DFT results

| Compound | Space group | System | Functional | Remark | Result |
|---|---|---|---|---|---|
| Sc2PdPt8Bi | I4/mmm, tetragonal | two widely spaced dopants | r²SCAN+SOC | - | DOS within ~0.4 eV of E_F 0.488 states/eV per atom |
| Li3Ca2Sc3 | Amm2 | - | HSE12s | - | DOS within ~0.4 eV of E_F 1.052 states/eV per atom; largest normal-mode wavenumber at the simulation cell's Brillouin-zone center 321.1 cm⁻¹ |
| Hf4NbZn5 | P4/mmm, tetragonal | neutral V_Hf defect (next to 5 Hf, 1 Nb and 8 Zn), supercell of 40 atoms | mBEEF | - | DOS within ~0.4 eV of E_F 0.593 states/eV per atom |
| Sc3In2Te6 | C2/m, monoclinic | - | TM | - | DOS within ~0.4 eV of E_F 0.275 states/eV per atom |
| Sc4GaC2Sb | P-6m2 | neutral C vacancy, 32-atom cell | DFT (PBEsol) | - | DOS within ~0.4 eV of E_F 0.503 states/eV per atom |
| FePdNi2N | P4/mmm, tetragonal | P_N defect, sublattice concentration 1/6 | r2SCAN meta-GGA | - | DOS within ~0.4 eV of E_F 0.721 states/eV per atom; spin polarisation near the Fermi level -46.44 %; total spin magnetic moment of the cell 22.82 μ_B; largest single-site spin moment (m_max) 3.083 μ_B |
| Ba3AlO | Pm-3m | - | AM05 | - | DOS within ~0.4 eV of E_F 0.819 states/eV per atom |
| LaHfRh2 | P4/mmm | - | r2SCAN meta-GGA | - | DOS within ~0.4 eV of E_F 0.756 states/eV per atom |
| V2MoCo | Fm-3m | neutral V-on-Co antisite, 32-atom cell | DFT (PBEsol) | - | DOS within ~0.4 eV of E_F 1.050 states/eV per atom; spin polarisation near the Fermi level 12.86 %; total spin magnetic moment of the cell 3.378 μ_B; largest single-site spin moment (m_max) 0.624 μ_B |
| NbPt | P4/mmm, tetragonal | neutral H_i defect, supercell of 32 atoms | r2SCAN meta-GGA | - | DOS within ~0.4 eV of E_F 0.553 states/eV per atom |
| Sr2IrZn | R3m, rhombohedral | La_Sr defect (site 1 of 2), sublattice concentration 1/14 | HISS | - | DOS within ~0.4 eV of E_F 0.502 states/eV per atom |
| SrPd4Ag | F-43m, cubic | - | HSE06 hybrid DFT | - | DOS within ~0.4 eV of E_F 0.461 states/eV per atom |
| B8 aluminium arsenide | - | - | N12 | - | DOS within ~0.4 eV of E_F 0.209 states/eV per atom |
| Au5Ag | P4/mmm, tetragonal | - | DFT-LDA | - | DOS within ~0.4 eV of E_F 0.287 states/eV per atom |
| Sr2Lu2CP2 | P-6m2, hexagonal | ε_biaxial = -0.75%, strain plane (0001) in the ordered-cell basis | DFT (PBEsol) | - | DOS within ~0.4 eV of E_F 0.316 states/eV per atom |
| Sr2Pd3ZnSi4 | C222, orthorhombic | - | HSE06 hybrid DFT | - | DOS within ~0.4 eV of E_F 0.331 states/eV per atom |
| PtTe5 | Cmmm | Sb substituting for Pt, 1 in 6 | optPBE-vdW | doubtful | DOS within ~0.4 eV of E_F 0.325 states/eV per atom |
| Sr10Si10O | C2/m | - | r2SCAN meta-GGA | - | DOS within ~0.4 eV of E_F 0.283 states/eV per atom |
| Hf3STe5 | P3m1 | - | GAM | - | DOS within ~0.4 eV of E_F 0.240 states/eV per atom |
| gamma-molybdenum monocarbide | P-6m2, hexagonal | Gd_Mo defect, sublattice concentration 1/18 | HSE06 hybrid DFT | - | DOS within ~0.4 eV of E_F 0.241 states/eV per atom; spin polarisation near the Fermi level -5.50 %; total spin magnetic moment of the cell 8.208 μ_B; largest single-site spin moment (m_max) 6.984 μ_B |
| AuBiOS | Cmme | - | DFT-LDA | - | DOS within ~0.4 eV of E_F 0.049 states/eV per atom |
| HfZr3Se6Te2 | P3m1 | - | TASK | - | DOS within ~0.4 eV of E_F 0.124 states/eV per atom |
| Y2Co4GaGe3 | C222, orthorhombic | - | HSE06 hybrid DFT | - | DOS within ~0.4 eV of E_F 0.497 states/eV per atom |
| NiAg4Al5 | Pm | In substituting for Al (site 1 of 5), 1 in 20 | DFT (PBEsol) | - | DOS within ~0.4 eV of E_F 0.279 states/eV per atom |
| CrNbCN | P4/mmm, tetragonal | neutral O_i defect, supercell of 32 atoms | OFR2 | - | DOS within ~0.4 eV of E_F 0.360 states/eV per atom; total spin magnetic moment of the cell 0.003 μ_B; largest single-site spin moment (m_max) 2.537 μ_B |
| CaGa2Sn | P4/mmm, tetragonal | - | r2SCAN meta-GGA | - | DOS within ~0.4 eV of E_F 0.443 states/eV per atom |
| TiAgCuGa | F-43m, cubic | - | AM05 | - | DOS within ~0.4 eV of E_F 0.582 states/eV per atom |
| RuWO5 | Amm2, orthorhombic | ε_biaxial = -0.75%, strain plane (100) in the ordered-cell basis | DFT-LDA | - | DOS within ~0.4 eV of E_F 0.262 states/eV per atom |
| CoPtSe4 | - | sheet | DFT-LDA | - | DOS within ~0.4 eV of E_F 0.821 states/eV per atom |
| Mg5VRh6 | Cmmm, orthorhombic | - | r2SCAN meta-GGA | - | DOS within ~0.4 eV of E_F 0.448 states/eV per atom |
| Ti2WSi2 | P4/mbm, tetragonal | neutral V_W defect, supercell of 30 atoms | MGGAC | - | DOS within ~0.4 eV of E_F 0.442 states/eV per atom |
| molybdenum monophosphide | P3m1, trigonal | Au_Mo defect, sublattice concentration 1/18 | DFT (PBEsol) | - | DOS within ~0.4 eV of E_F 0.377 states/eV per atom |